DFT results

HfO₂ (amorphous, 6.7 surface OH per nm²), C atom (bonded to 3 H and Si; one of 3 alike) of intact adsorbed SiMe3(NMe2), 0.84 nm⁻² coverage by HSE06 ΔSCF on r2SCAN+rVV10 geometries (remark: its lab check passed, but had no case like this; one small patch, and a learned potential made the glass) => core-level C 1s binding energy (from the vacuum level of the adsorbate-free surface, calibrated to one measured line) 289.10 eV
amorphous InGaZnO4 of low density (5.53 g/cm³), H atom (neighbours In at 1.69 Å (which has 4 O); nearest O at 2.42 and 2.87 Å) at an O vacancy holding two H (charge 0; as two H on metals; the missing O was bonded to 1 In, 1 Ga and 1 Zn; nearest metals Zn at 2.6 Å, In at 2.6 Å, Ga at 2.7 Å, Zn at 2.9 Å and Zn at 3.2 Å) by LAK on r2SCAN geometries (remark: such values missed their lab check, which had only other elements; a learned potential made the glass) => quadrupole coupling C_Q of ²H 0.072 MHz, field-gradient asymmetry η 0.07
MeOH adsorbed on bare Al(111), coverage 0.91 per nm², intact by r2SCAN+rVV10 (remark: some Bader basins are ill defined) => net Bader charge on the adsorbate -0.11 e
vacancy-compensated Yb-doped Pca2₁ HfO₂, Yb on 12.5% of cation sites and vacancies on 3.12% of O sites, cell and ions relaxed to zero stress, single Hf₂₈Yb₄O₆₂ SQS cell, single-domain state, 1 along the long axis, 3 along P measured from the fluorite phase by r2SCAN (remark: not checked against measurements) => piezoelectric constant d33 -0.7 pm/V, piezoelectric constant d31 0.1 pm/V, piezoelectric constant d32 -2.5 pm/V, piezoelectric constant d15 1.7 pm/V, piezoelectric constant d24 8.1 pm/V, piezoelectric constant d33,f of a clamped film (along c) -1.46 pm/V
SiH₃N(CH₃)₂(ads) on TaSi₂(101̄2) with Si termination by rev-vdW-DF2 (remark: some starts fell apart, so it may be short-lived) => longest Si-H bond length within the adsorbate 1.70 Å
clean Co(0001), isopropoxodimethylaluminium adsorbed, cell footprint 0.84 nm², gas pressure set to 10 Pa by transition-state theory on r2SCAN+rVV10 => log10 of the equilibrium fractional coverage by the intact molecule, ignoring reactions (250 °C) 0.0
aqueous-phase scission of the silicon–nitrogen bond in Si(CH₃)(OH)₂-NHSiH₃ (a molecular model for SiCN) by H₃PO₄, 3 additional explicit water molecules, 1 M etchant, associative mechanism by LC-ωPBE-D3(BJ)/SMD//B3LYP-D4 (remark: this method missed its lab check) => Gibbs energy of the reactant complex relative to the separated reactants (25 °C) 16.6 kJ/mol, Gibbs energy of the first transition state relative to the separated reactants (Si-O forms, 25 °C) 44.5 kJ/mol, Gibbs energy of the intermediate relative to the separated reactants (adduct, 25 °C) 7.1 kJ/mol, Gibbs energy of the second transition state relative to the separated reactants (Si-N breaks, 25 °C) 12.8 kJ/mol, Gibbs energy of the product complex relative to the separated reactants (25 °C) -35.6 kJ/mol
AlF adsorbed on Ir(211), slab cell with a surface area of 1.09 nm² by optB88-vdW//rev-vdW-DF2 (remark: not checked against measurements) => mean adsorption energy per adsorbate (negative if bound) (16.4 per nm²) -3.21 eV
(CH₃)₃CN on Si-terminated t-MoSi₂(112), slab cell with a surface area of 1.24 nm² by rev-vdW-DF2 (remark: the surface itself rearranges; a forced packing, past saturation) => work function (4.8 per nm²) 3.61 eV, mean Bader charge per adsorbate (4.8 per nm²) -1.38 e
TS1 for Si-O cleavage of Si(OH)₃-OSiH₃ (SiO₂ cluster model) by aqueous F⁻, 1 further explicit water, etchant at 1 mol/L, associative path; at this point: Si-F forms by ωB97M-V/SMD//B3LYP-D4 => Si-O Wiberg bond order (bond to the leaving group) 0.63, intrinsic atomic orbital charge on the central Si 1.91 e, intrinsic atomic orbital charge on the leaving O -1.04 e, Si-F Wiberg bond order (forming bond) 0.21
amorphous Ga-Zn oxide (Ga:Zn = 5:1), Ga atom (bonded to 5 O at 1.84 to 2.08 Å), defect-free, quenched sample 2 by HSE06 on r2SCAN geometries (remark: such values missed their lab check; a learned potential made the glass) => quadrupole coupling C_Q of ⁷¹Ga -25.2 MHz
O-deficient site (V_O) with 2 F added, close to the a-HfO₂/a-In₂O₃ interface, 6.5 angstroms inside the In₂O₃ (amorphous) from interface 1 by r2SCAN (remark: one site in one model; the glass itself may hold the carrier; the same calculation in HSE06 missed its lab check) => transition level above valence band of amorphous In2O3 (+1/0) 0.36 eV
gas-phase reaction CH3NHCH2CH2N(CH3)CH3 → CH3N(CH3)CH2CH2NCH2 + H2 by RPBE//PBE0-D3(BJ) (remark: not checked against measurements) => reaction enthalpy at 298 K 78.9 kJ/mol
gas-phase reaction Sc(acac)3 → Sc(acac)2(CH3) + CH3C(O)CHCO, acac: acetylacetonate by r2SCAN-D4//ωB97M-V (remark: the same calculation in ωB97M-V missed its lab check on main-group barriers; the saddle lies below the separated products; a bond opens before this saddle, over an unknown barrier) => activation enthalpy at 298 K (one step) 296.7 kJ/mol
the gas-phase dissociation NEtMe2 → NEtMe + CH3, parent molecule: ethyldimethylamine by PBE0-D3(BJ)//ωB97X-D3(BJ) (remark: not checked against measurements) => bond dissociation energy at 0 K 3.11 eV
4H-carborundum, complex of boron replacing carbon and oxygen replacing carbon (B_C–O_C), 4H polytype, charge +1, Cs symmetry, local vibrational mode: the only one, mainly a stretch of Si-B by r2SCAN (remark: may lie within the host's longitudinal optical band) => isotope shift of the harmonic wavenumber (¹⁰B in place of ¹¹B at the defect's B) 33.5 cm-1, isotope shift of the harmonic wavenumber (³⁰Si in place of ²⁸Si at a Si 1.85 Å from the defect's B) -4.2 cm-1
breakdown of CCHCC already adsorbed on tungsten (110) into CHC* and C2* by harmonic transition-state theory on r2SCAN+rVV10//rev-vdW-DF2 (remark: the same calculation in rev-vdW-DF2 missed its lab check on barriers) => log10 of the forward rate constant in s⁻¹ (200 °C) 11.5, log10 of the forward rate constant in s⁻¹ (300 °C) 11.7, log10 of the forward rate constant in s⁻¹ (400 °C) 11.9, log10 of the backward rate constant in s⁻¹ (300 °C, per site at unit coverages) -2.5
a 4-atom Co cluster on TiN(111), with a full layer of O in the places of the next N, lowest flat-lying form by r2SCAN+rVV10 (remark: an idealized termination) => shortest Co-Co distance within the cluster 2.20 Å, shortest distance to a surface O atom 1.87 Å, net Bader charge on the cluster 1.65 e, net Hirshfeld spin moment on the cluster 8.4 μB, adhesion energy against the free cluster frozen in this shape (positive if bound) 4.41 eV
S in place of Ru at the RuAl(110) / TiN(111) (Ti-terminated) coincidence interface, 1 solute per 1.64 nm², 13:21 surface unit cell match, twist angle 11.3°, TiN strain 1.7% and -1.2% by r2SCAN (remark: not checked against measurements; an idealized interface, with no sites tried inside the TiN; the conductor would break within itself first) => free-surface segregation energy from a substitutional site in bulk RuAl (negative if bound) (solute on the TiN fracture surface) -4.75 eV
alpha-aluminum(III) oxide (space group R3̄c), oxygen vacancy (V_O), ground-state configuration in each charge state by DD-r2SCAN (remark: not checked against measurements) => relaxation volume (charge 0) -1.0 Å³, slope of the formation energy with tensile biaxial strain in the (001) plane (charge 0) 30 meV/%, slope of the formation energy with tensile strain under uniaxial stress along [100] (charge 0, minimum over orientations) -6 meV/%, slope of the formation energy with tensile strain under uniaxial stress along [100] (charge 0, maximum over orientations) 19 meV/%
gas-phase dissociative electron attachment e⁻ + GeMeF → GeMe⁻ + F by r2SCAN-D4//ωB97X-D3(BJ) (remark: not checked against measurements) => thermochemical threshold energy at 0 K 4.47 eV
AlN(10-10), with one NH2 on each top Al and one H on each top N, after replacing 2.2 NH2 per nm² by Cl, 0.93 nm² cell by HSE06//r2SCAN+rVV10 => highest occupied level of the slab's upper half (relative to vacuum) -6.60 eV, lowest unoccupied level of the slab's upper half (relative to vacuum) -1.38 eV
a 4-atom Ir cluster on Ru(0001), lowest flat-lying form by r2SCAN+rVV10 => shortest Ir-Ir distance within the cluster 2.54 Å, shortest distance to a surface Ru atom 2.39 Å, net Bader charge on the cluster -0.98 e, net Hirshfeld spin moment on the cluster 0.0 μB, adhesion energy against the free cluster frozen in this shape (positive if bound) 15.73 eV
C replacing N at the 180° (101̄0) DW in wurtzite-phase AlN, zigzag IDB*, ε_xx = ε_yy = +2% with z along the polar axis, charge q = -1, 1 defect per 93 Å² of domain wall, wall displaced as a flat plane by LDA on r2SCAN+rVV10 geometries (remark: not checked against measurements; uncorrected for its images' field, which can attract the wall) => barrier for the wall to step through the defect (easier direction) 2.237 eV, barrier for the wall to step through the defect (harder direction) 2.263 eV, highest overall climb for the wall to pass the defect (easier direction) 2.416 eV, highest overall climb for the wall to pass the defect (harder direction) 2.438 eV
amorphous Si3N4 with 4.3 NH2 and 4.3 NH per nm², reaction N-H* + Ru(PhEt)(Et-chd) → N-Ru(Et-chd)(PhEt·H)* (Ru(PhEt)(Et-chd) = (1-ethyl-1,4-cyclohexadiene)(ethylbenzene)ruthenium) at a full inhibitor layer of butanal (bound by butanal → C4H8O*; 0.9 per nm²), 1.16 nm² cell by r2SCAN+rVV10 (remark: an unconfirmed saddle; one patch of a glass that a learned potential made; the slab has a lower form) => reacting H-C distance at the transition state 1.31 Å, reacting Ru-N distance at the transition state 2.25 Å, reacting N-H distance at the transition state 1.47 Å, reacting Ru-C distance at the transition state 3.00 Å
HF-adsorbed fluorinated m-ZrO₂(1̄11) (rearranged, with surface F, 1.5 HF/nm²), reaction HF(g) → HF(surface, split or whole), 1.33 nm² slab cell by RPBE//r2SCAN+rVV10 (remark: not checked against measurements) => mean reaction energy (from zero up to this coverage) -0.07 eV, mean reaction energy (from 0.8 per nm² up to this coverage) 0.03 eV
gas-phase reaction [GaMe2(SH)]2 → 2 GaMe2(SH) by a collision-limit estimate on ωB97M(2)//PBE0-D3(BJ) (remark: not checked against measurements) => log10 of an upper bound on the high-pressure rate constant in s⁻¹ (200 °C) 7.1, log10 of an upper bound on the high-pressure rate constant in s⁻¹ (300 °C) 9.4, log10 of an upper bound on the high-pressure rate constant in s⁻¹ (400 °C) 10.9
hydrogenated amorphous silicon carbide (SiC:H) with 42% H (modelled as Si40C44H60), reaction Si-CH3 + H2O → Si-OH + CH4 of one molecule with one Si-CH3 bond, at one 1.89 Å bond picked for a low product, with the attacked Si bonded to 3 C and 1 Si, and the leaving C to 3 H and 1 Si at angles of 107°, 107° and 119° to the bond by r2SCAN+rVV10 (remark: this method missed its lab check on reaction energies; the glass is a bond-switching model) => reaction energy (from the free gas and the empty glass, with the by-product removed to the gas, negative if favourable) -1.33 eV
Si-terminated TiSi₂(111) surface (C54 structure) dosed in turn with TiBr₄, SiHCl₃ and H₂ during thermal ALD of TiSi₂, doses: 10 Pa for 2 s then 100 Pa for 10 s then 100 Pa for 10 s, with 5 s purges by a mean-field microkinetic model on RPBE//rev-vdW-DF2 (worse than guessing on published processes) (remark: this model missed its lab check; saturation is unsure, as dense layers rebuild the surface; no growth of TiSi2; that may be false, as this functional puts deposition too far uphill) => net Si growth per cycle (100 °C) 0.00 atoms/nm², net Ti growth per cycle (100 °C) 0.00 atoms/nm², net Si growth per cycle (200 °C) 0.00 atoms/nm², net Ti growth per cycle (200 °C) 0.00 atoms/nm²
gas-phase reaction BMe2(O2CH) → BHMe2 + CO2 by PBE0-D3(BJ) => magnitude of the transition state's imaginary frequency 466 cm-1, C-H distance in the transition state (breaking bond) 1.628 Å, B-O distance in the transition state (breaking bond) 1.744 Å, B-H distance in the transition state (forming bond) 1.282 Å
amorphous 3:1:1 indium-gallium-zinc oxide, O atom (of a hydroxyl; neighbours Zn at 1.99 Å (which has 4 O), In at 2.13 Å (5 O), Zn at 2.41 Å (5 O); H at 1.000 Å; 1.0 Å from the defect) at interstitial H (charge +1; as a hydroxyl; nearest metals Zn at 2.4 Å, Zn at 2.4 Å, In at 2.6 Å, Zn at 2.8 Å and Zn at 2.9 Å), convolved with a 1 eV broadening function, energies calibrated on the observed peak of ZnO by r2SCAN with a full core hole (remark: not checked against measurements; a learned potential made the glass) => peak cross-section of the O K-edge absorption (1st of 3 peaks) 0.76 Mb, peak cross-section of the O K-edge absorption (2nd of 3 peaks) 1.35 Mb, peak cross-section of the O K-edge absorption (3rd of 3 peaks) 0.40 Mb
gas-phase DEA channel SnF₂(OH)₂ + e⁻ → SnF₂(OH) + OH⁻ by CCSD(T)//ωB97X-D3(BJ) (remark: not checked against measurements) => thermochemical threshold energy at 0 K 2.05 eV